Calculations on Si on Y's site next to a vacancy of O in cubic Y2O3 in Ia-3 (charge -1, C1 symmetry) with r2SCAN yield a mean distance from Si to 2 O neighbours (for the defect's Si) of 1.725 Å and a net spin moment of 0 μB.
With PBEsol at r²SCAN's lattice, we obtain for Mg on Al's site next to Si on Al's site in rhombohedral LaAlO3 in R-3c (charge 0, C1 symmetry) a mean distance from Si to 2 O neighbours (for the defect's Si) of 1.781 Å.